Calculated properties

Q: What does hybrid DFT (HSE06) give for Pt4Cu5Ge (P-1)?
A: The theoretical band-gap energy is 0.00 eV.